Simulation summary

At the TM level, orthorhombic RuAg6IrPd (No. 44) (remark: doubtful: it includes the strain energy of another functional's geometry) shows an excess enthalpy over a mechanical mixture of Immm RuAg6Pd2 and Immm RuAg6Ir2 of -5.487 meV per atom.